{"compound": "LiNbO3-type ZnTiO3", "space_group": "R3c", "method": "hybrid DFT (HSE06)", "computed bandgap energy [eV]": 4.6, "observed": "ZnTiO3 (R-3): band gap 3.06 eV"}